Si(100)-2×1 fully covered by Br-Si-Si-Br dimers, one impact of a neutral 5 eV F atom, incident along the normal, on a line that passes 0.93 Å from Br 2.1 Å above the top and 0.70 Å from Si at the top, slab at 0 K; r²SCAN molecular dynamics (remark: one trajectory, not a mean); final kinetic energy of the remaining atoms after 542 fs 1.45 eV; end-of-run PE gain (after 542 fs) 1.42 eV; cumulative energy removed by heat-bath damping at the end of the run (t = 542 fs) 0.72 eV